Computed values

cobalt monosilicide (P213), free-standing (100) nanofilm (thickness 1.1 nm), 20 atomic layers, both faces Co/Si-terminated and cut 0.87 Å above the next Co/Si layer, with 5.2 H atoms/nm² adsorbed in an ordered layer on the top face, 300 K, current along the more conductive in-plane <100> axis, by projection on atomic spheres by r2SCAN (remark: magnetic here, unlike the bulk, perhaps spuriously; functionals differ widely on its moments) => fraction of the ballistic conductance carried by layer 18 from the top (Si) 2.4 %, fraction of the ballistic conductance carried by layer 19 from the top (Si) 2.0 %, fraction of the ballistic conductance carried by layer 20 from the top (Co) 11.3 %
nickel disilicide (Fm-3m), isolated [110] nanowire with a diameter of 1.02 nm, made, 24 atoms per repeat, as Ni8Si16, 300 K, current along the wire, by projection on atomic spheres by r2SCAN => proportion of the total ballistic conductance G_bal on atoms with reduced coordination 89.0 %
PtAl (P213), free-standing (111) nanofilm (thickness 1.69 nm), 24 atomic layers, unlike faces with the top one Pt-terminated and cut 0.87 Å above the next Al layer, 300 K, current along [10-1], by projection on atomic spheres by r2SCAN => fraction of the ballistic conductance carried by layer 7 from the top (Pt) 11.6 %, fraction of the ballistic conductance carried by layer 8 from the top (Al) 0.4 %, fraction of the ballistic conductance carried by layer 9 from the top (Pt) 3.5 %, fraction of the ballistic conductance carried by layer 10 from the top (Al) 1.2 %, fraction of the ballistic conductance carried by layer 11 from the top (Pt) 7.9 %, fraction of the ballistic conductance carried by layer 12 from the top (Al) 0.3 %
niobium monoarsenide (I41md), free-standing (001) nanofilm (thickness 1.77 nm), 12 atomic layers, unlike faces with the top one Nb-terminated, with 8.3 O atoms/nm² adsorbed in an ordered layer on the top face, 300 K, current along the more conductive in-plane <100> axis, by projection on atomic spheres by r2SCAN => fraction of the ballistic conductance carried by layer 12 from the top (As) 10.7 %
metallic silver (Fm-3m), free-standing (111) nanofilm (thickness 2.37 nm), 10 atomic layers, 300 K, current along [10-1], by projection on atomic spheres by r2SCAN => relative contribution of atomic layer 1 from the top to the ballistic conductance 10.0 %, relative contribution of atomic layer 2 from the top to the ballistic conductance 9.9 %, relative contribution of atomic layer 3 from the top to the ballistic conductance 10.0 %, relative contribution of atomic layer 4 from the top to the ballistic conductance 10.0 %, relative contribution of atomic layer 5 from the top to the ballistic conductance 10.0 %
molybdenum (Im-3m), free-standing (111) nanofilm (thickness 0.46 nm), 5 atomic layers, 300 K, current along [10-1], by projection on atomic spheres by r2SCAN (remark: very sensitive to the Fermi level) => relative contribution of atomic layer 1 from the top to the ballistic conductance 29.8 %, relative contribution of atomic layer 2 from the top to the ballistic conductance 14.3 %, relative contribution of atomic layer 3 from the top to the ballistic conductance 11.9 %
Cu (Fm-3m), free-standing 0.62 nm thick (111) film, 3 atomic layers, with 9 N atoms/nm² adsorbed in an ordered layer on the top face, 300 K, current along [10-1], by projection on atomic spheres by r2SCAN (remark: the adsorbed layer is unstable against desorbing as molecules) => ballistic conductance projected onto the N adsorbate, normalized to the total 15.4 %, relative contribution of atomic layer 1 from the top to the ballistic conductance 27.6 %, relative contribution of atomic layer 2 from the top to the ballistic conductance 25.8 %, relative contribution of atomic layer 3 from the top to the ballistic conductance 31.2 %
IrAl (Pm-3m), free-standing (111) nanofilm (thickness 3.03 nm), 35 atomic layers, both faces Al-terminated, 300 K, current along [10-1], by projection on atomic spheres by r2SCAN => fraction of the ballistic conductance carried by layer 31 from the top (Al) 0.2 %, fraction of the ballistic conductance carried by layer 32 from the top (Ir) 5.7 %, fraction of the ballistic conductance carried by layer 33 from the top (Al) 0.8 %, fraction of the ballistic conductance carried by layer 34 from the top (Ir) 10.6 %, fraction of the ballistic conductance carried by layer 35 from the top (Al) 1.5 %
copper dialuminide (I4/mcm), free-standing (110) nanofilm (thickness 2.83 nm), 27 atomic layers, both faces Al-terminated and cut 0.77 Å above the next Cu layer, 300 K, current along [001], by projection on atomic spheres by r2SCAN => fraction of the ballistic conductance carried by layer 13 from the top (Al) 1.6 %, fraction of the ballistic conductance carried by layer 14 from the top (Cu) 8.0 %
elemental rhodium (Fm-3m), free-standing (111) nanofilm (thickness 3.08 nm), 14 atomic layers, 300 K, current along [10-1], by projection on atomic spheres by r2SCAN (remark: magnetic here, unlike the bulk, perhaps spuriously; functionals differ widely on its moments) => relative contribution of atomic layer 7 from the top to the ballistic conductance 7.0 %
titanium(III) nitride (Fm-3m), free-standing (100) nanofilm (thickness 1.91 nm), 9 atomic layers, 300 K, current along [011], by projection on atomic spheres by r2SCAN => fraction of the ballistic conductance carried by layer 1 from the top (Ti/N) 10.3 %, fraction of the ballistic conductance carried by layer 2 from the top (Ti/N) 12.5 %, fraction of the ballistic conductance carried by layer 3 from the top (Ti/N) 10.7 %, fraction of the ballistic conductance carried by layer 4 from the top (Ti/N) 10.7 %, fraction of the ballistic conductance carried by layer 5 from the top (Ti/N) 11.6 %
aluminium (Fm-3m), free-standing (111) nanofilm (thickness 1.15 nm), 5 atomic layers, with 7.3 Cl atoms/nm² adsorbed in an ordered layer on the top face, 300 K, current along [10-1], by projection on atomic spheres by r2SCAN (remark: the adsorbed atoms are so close that they probably repel and overlap) => ballistic conductance projected onto the Cl adsorbate, normalized to the total 6.7 %, relative contribution of atomic layer 1 from the top to the ballistic conductance 18.2 %, relative contribution of atomic layer 2 from the top to the ballistic conductance 18.0 %, relative contribution of atomic layer 3 from the top to the ballistic conductance 18.1 %, relative contribution of atomic layer 4 from the top to the ballistic conductance 18.4 %, relative contribution of atomic layer 5 from the top to the ballistic conductance 20.6 %